DFT results

Task: estimate the r2SCAN+rVV10 result for CrBr2F2 in Cmmm.
Answer: crystallographic density D_x 4.25 g cm⁻³, energy above the convex hull of competing phases 115 meV per atom and E_coh per atom 3.54 eV per atom

Task: estimate the r2SCAN+D3 result for Ca(OH)Cl·5H2O in P1.
Answer: crystallographic density D_x 1.60 g cm⁻³ and energy above the convex hull of competing phases 25 meV per atom

Q: What does r2SCAN give for MgIrGa in Pnma?
A: The crystallographic density D_x is 10.11 g cm⁻³, the E_coh per atom is 4.32 eV per atom and the DOS at E_F is 0.362 per eV per atom.

Task: estimate the r2SCAN+rVV10 result for Rb2AgTaS4 in Fddd.
Answer: crystallographic density D_x 4.20 g cm⁻³, energy above the convex hull of competing phases 26 meV per atom and E_coh per atom 4.37 eV per atom

Task: estimate the r2SCAN result for ordered CsI0.5Cl0.5O2 in P4/mmm (non-spin-polarized).
Answer: crystallographic density D_x 4.99 g cm⁻³ and E_coh per atom 2.94 eV per atom

Task: estimate the r2SCAN result for LaTcO2N in P212121.
Answer: crystallographic density D_x 7.48 g cm⁻³, energy above the convex hull of competing phases 69 meV per atom, E_coh per atom 6.24 eV per atom and DOS at E_F 0.28 per eV per atom

Task: estimate the r2SCAN result for YPdCdGe2 in I-4m2.
Answer: crystallographic density D_x 7.74 g cm⁻³, E_coh per atom 3.99 eV per atom and DOS at E_F 0.21 per eV per atom

Q: What does r2SCAN give for Lu2HfO5 in Cc?
A: The crystallographic density D_x is 9.25 g cm⁻³, the energy above the convex hull of competing phases is 66 meV per atom and the E_coh per atom is 7.44 eV per atom.